DFT results

compound  space group  theory  result
monoclinic Ca2Au8Sn intermetallic  #12  DFT (r2SCAN)  average Bader volume per Ca atom 13.2 Å^3; average Bader volume per Au atom 22.0 Å^3; average Bader volume per Sn atom 23.2 Å^3
TlCl  Cmcm  r2SCAN+rVV10  average Bader volume per Tl atom 28.7 Å^3; average Bader volume per Cl atom 30.0 Å^3
tetragonal Ti2FeIn intermetallic  #123  DFT (r2SCAN)  average Bader volume per Ti atom 11.8 Å^3; average Bader volume per Fe atom 18.0 Å^3; average Bader volume per In atom 24.3 Å^3
orthorhombic RbF·2H2O  #26  r2SCAN+rVV10  average Bader volume per Rb atom 27.2 Å^3; average Bader volume per O atom 21.7 Å^3; average Bader volume per H atom 1.8 Å^3; average Bader volume per F atom 16.3 Å^3
tetragonal LaNiRhSbP  #129  DFT (r2SCAN)  average Bader volume per La atom 21.0 Å^3; average Bader volume per Ni atom 15.2 Å^3; average Bader volume per Rh atom 17.5 Å^3; average Bader volume per Sb atom 24.4 Å^3; average Bader volume per P atom 16.0 Å^3
MgSb  Pnma  r2SCAN+rVV10  average Bader volume per Mg atom 7.7 Å^3; average Bader volume per Sb atom 47.5 Å^3
monoclinic bismuth iron sulfide Bi4FeS7  #12  DFT (r2SCAN)  average Bader volume per Bi atom 22.5 Å^3; average Bader volume per Fe atom 12.1 Å^3; average Bader volume per S atom 27.4 Å^3
hexagonal Y5In4 intermetallic  #193  DFT (r2SCAN)  average Bader volume per Y atom 19.2 Å^3; average Bader volume per In atom 38.5 Å^3